Simulation summary

According to RPBE ΔSCF on r2SCAN+rVV10 geometries, a surface Co atom (bonded to 9 Co, and to C of the adsorbate; 0.1 Å above the adsorbate-free surface's top heavy atom; one of 3 alike) beside the adsorbed product of the step NMe2* → NMe* + CH3* (earlier: NMe2 is adsorbed alone) on clean Co(0001) surface (surface coverage 1.19 nm⁻²) (remark: its lab check passed, but had no case like this; the product may have lower forms; about the mean of a spin-split line) has a Co 2p3/2 binding energy shift relative to the substrate peak of -0.13 eV.